Simulation summary

Calculations on Y on Al's site next to a vacancy of N in wurtzite AlN [P63mc] (charge +2, spin 1/2, about Cs symmetry) with DD-PBE0 on HSE06 geometries yield a net spin on all the Al atoms of 0.55 electrons, a net spin on all the N atoms of 0.25 electrons and a net spin on all the Y atoms of 0.20 electrons.

Calculations on Y on Al's site next to Zr on Al's site in alpha-Al2O3 [R-3c] (charge 0, spin 1/2, about C3 symmetry) with PBEsol on HSE06 geometries yield a net spin on all the Al atoms of 0.03 electrons, a net spin on all the O atoms of 0.30 electrons, a net spin on all the Y atoms of 0.13 electrons and a net spin on all the Zr atoms of 0.54 electrons.

With HSE06, we obtain for Al on Hf's site next to C on O's site in HfZrO4 [Pc] (polar orthorhombic phase, Hf and Zr in alternate (001) planes, charge 0, spin 1/2, on the O site with 2 Hf and 1 Zr at a mean 2.11 Å, about C1 symmetry) a net spin on all the Al atoms of 0.01 electrons, a net spin on all the C atoms of 0.75 electrons, a net spin on all the Hf atoms of 0.02 electrons, a net spin on all the O atoms of 0.20 electrons and a net spin on all the Zr atoms of 0.02 electrons.

Calculations on Al_Y in cubic yttrium sesquioxide [Ia-3] (charge +2, spin 1, on the Y site with 6 O at a mean 2.28 Å, about C2 symmetry) with r2SCAN on HSE06 geometries yield a net spin on all the Al atoms of -0.01 electrons, a net spin on all the O atoms of 2.07 electrons and a net spin on all the Y atoms of -0.06 electrons.

With PBEsol on HSE06 geometries, we obtain for Al on Ge's site next to Si on Ge's site in α-quartz GeO2 [P3121] (charge 0, spin 1/2, about C1 symmetry) (remark: HSE06, which gave the structure, may spread the hole too far) a net spin on all the Al atoms of -0.01 electrons, a net spin on all the Ge atoms of -0.01 electrons, a net spin on all the O atoms of 1.02 electrons and a net spin on all the Si atoms of 0.00 electrons.